| formula | space group | case | method | result | experiment |
|---|---|---|---|---|---|
| FeSb4 | C2/m | no spin | r2SCAN | density 7.18 g/cm³; cohesive energy 2.85 eV/atom; states at Fermi level 0.127 per eV per atom | - |
| Ba2 Ca1 O6 W1 | I4/m | temperature: 300 | Boltzmann equation in the hybrid HSE06 | mean lattice thermal conductivity at 300 K by the Boltzmann equation in HSE06 1.38 W/(m K); lattice thermal conductivity in its worst direction at 300 K by the Boltzmann equation in HSE06 1.35 W/(m K); ratio of the best direction's lattice thermal conductivity to the worst's at 300 K by the Boltzmann equation in HSE06 1.06; mean width of the phonons, as a share of their frequency, at 300 K by the Boltzmann equation in HSE06 5.48 %; share of the lattice thermal conductivity that is tunnelling between modes at 300 K by the Boltzmann equation in HSE06 24.22 % | - |
| F4 La1 Tl1 (103) surface | P4/mmm | - | r2SCAN | surface energy 0.29 J/m2 | - |
| Cs3BP2 | C2/c | - | r2SCAN | bulk modulus 16 GPa | - |
| O16 Sr2 Zr7 | R-3 | - | PBE0 | net magnetic moment 0.00 μB/atom | - |
| MnP-type NiSi | - | - | r2SCAN | resistivity at 300 K of a square wire 8 nm wide in r2SCAN 17.0 μΩ cm | - |
| L21 Au2MnAl | - | - | r2SCAN | net magnetic moment 1.03 μB/atom | saturation moment per atom 0.775 μB |
| B4 Co5 Mg2 | Pbam | - | r2SCAN | calculated band gap 0.00 eV | - |
| Ge5 Ir3 | P2_1/c | - | HSE06 | calculated least direct gap 0.95 eV; calculated band gap with spin-orbit coupling 0.82 eV | - |
| Ac1 Ga2 Ir3 | P6/mmm | - | r2SCAN | mean ε2 of the transitions between bands from 800 to 2500 nm 35.2; mean absorption of a small sphere in water from 700 to 1350 nm 4.2 μm² per μm³; mean absorption of a small sphere in water from 400 to 700 nm 20.7 μm² per μm³ | - |
| MnPd12Cu6 | R-3 | - | r2SCAN | formation energy -0.13 eV/atom | - |
| orthorhombic InVO4 | - | - | HSE06 | calculated least direct gap 4.83 eV; density 4.67 g/cm³; energy above competing phases -27 meV/atom | InVO4 (phase not stated): density 4.61 g/cm³ (crystalline phase) |